Simulation summary

With r2SCAN on HSE06 geometries, we obtain for lead incorporated on the silicon sublattice in low quartz (SiO2) (charge -1, spin 1/2, about C1 symmetry, nucleus: O with 1 Si at 1.57 Å and 1 Pb at 2.11 Å, 2.11 Å from the atom with the most spin) (remark: in a test radical the isotropic part was over 25% off the all-electron value) an isotropic ¹⁷O hyperfine coupling a of -64.8 MHz and an axial ¹⁷O hyperfine coupling b (A∥ = a + 2b) of -9.82 MHz.
Calculations on Os on Hf's site in monoclinic HfO2 (P21/c) (charge -1, spin 1/2, about C1 symmetry, nucleus: O with 3 Hf at 2.13 to 2.24 Å and 1 Os at 2.21 Å, 2.21 Å from the atom with the most spin) with PBEsol on HSE06 geometries yield an isotropic ¹⁷O hyperfine coupling a of -6.10 MHz, an axial ¹⁷O hyperfine coupling b (A∥ = a + 2b) of -2.45 MHz, a quadrupole coupling eQVzz/h of ¹⁷O of -2.53 MHz and a net spin on the atom (in its Voronoi cell) of 0.018 electrons.
With HSE06, we obtain for N on O's site next to a vacancy of Al in theta-Al2O3 (C2/m) (charge -3, spin 1/2, on the Al site with 4 O at a mean 1.77 Å and the O site with 3 Al at a mean 1.83 Å, about Cs symmetry, nucleus: O with 4 Al at 1.80 to 2.03 Å, 2.46 Å from the atom with the most spin, mean of 2 alike) an isotropic ¹⁷O hyperfine coupling a of -17.1 MHz, an axial ¹⁷O hyperfine coupling b (A∥ = a + 2b) of -5.21 MHz, a quadrupole coupling eQVzz/h of ¹⁷O of 1.15 MHz, a field-gradient asymmetry η of 0.64, a net spin on the atom (in its Voronoi cell) of 0.029 electrons and a net s spin on the atom (in its PAW sphere) of 0.002 electrons.
With r2SCAN on HSE06 geometries, we obtain for a pair made of tin incorporated on the gallium sublattice and iron incorporated on the gallium sublattice in beta-Ga2O3 (C2/m, no. 12) (charge +1, spin 5/2, on the Ga site with 6 O at a mean 2.00 Å and the Ga site with 6 O at a mean 2.00 Å, about C1 symmetry, nucleus: O with 2 Ga at 1.84 to 1.95 Å and 1 Fe at 1.93 Å, 1.93 Å from the atom with the most spin) (remark: in a test radical the isotropic part was over 25% off the all-electron value) an isotropic ¹⁷O hyperfine coupling a of -15.9 MHz and an axial ¹⁷O hyperfine coupling b (A∥ = a + 2b) of -2.58 MHz.